Simulation summary

compound	symmetry	case	functional	calculated energy gap [eV]
Ta2NbW3	Cmmm	+1% biaxial strain in the (001) plane	r2SCAN	0.00